delafossite InAgO₂ in R3̄m, no. 166, Tl-for-In substitution, 1 in every 7 substituted | DFT (r2SCAN) | substitution energy E_sub 2.8 eV
orthorhombic Hg₄SSe₃ in Pmm2, no. 25, As-for-Se substitution (site 1 of 2), 1 in every 12 substituted | DFT (r2SCAN) | substitution energy E_sub 1.2 eV
cubic SnTe₂ in Pa3̄, no. 205, Sb-for-Te substitution, 1 in every 16 substituted | DFT (r2SCAN) | substitution energy E_sub 0.1 eV
rhombohedral Al₅Mo in R3̄c, no. 167, Hg-for-Al substitution (next to 9 Al and 3 Mo), 1 in every 40 substituted | DFT (PBEsol) | substitution energy E_sub 0.9 eV
monoclinic AlCo₂FeC in P2/m, no. 10, Mo-for-Fe substitution, 1 in every 6 substituted | DFT (PBEsol) | substitution energy E_sub 1.1 eV
rhombohedral AgAuMgSr in R3m, no. 160, Hf-for-Sr substitution, 1 in every 13 substituted | DFT (PBEsol) | substitution energy E_sub 1.6 eV
tetragonal TiMg₂O₄ in P4₁22, no. 91, Pt-for-Mg substitution (6-fold site), 1 in every 8 substituted | DFT (PBEsol) | substitution energy E_sub 6.7 eV
trigonal Sn₃Ge₂Si₇ in P3m1, no. 156, Ga-for-Sn substitution (site 3 of 3), 1 in every 9 substituted | hybrid DFT (HSE06) (remark: doubtful: it includes the strain energy of another functional's geometry) | substitution energy E_sub 0.1 eV
BeCdZn2S4 in Cm, Se substituting for S (site 1 of 8), 1 in 16 | DFT (PBEsol) | substitution energy E_sub 0.4 eV
tetragonal HfCo₂Si₂ in I4/mmm, no. 139, Y-for-Hf substitution, 1 in every 5 substituted | hybrid DFT (HSE06) (remark: doubtful: it includes the strain energy of another functional's geometry) | substitution energy E_sub -0.2 eV
tetragonal Ca₄AsBiO in I4mm, no. 107, N-for-O substitution, 1 in every 5 substituted | SevenNet-0 (machine-learned potential) | substitution energy E_sub 4.0 eV
monoclinic AgNCO in P2₁/m, no. 11, Se-for-N substitution, 1 in every 12 substituted | optB88-vdW (remark: doubtful: it includes the strain energy of another functional's geometry) | substitution energy E_sub 2.9 eV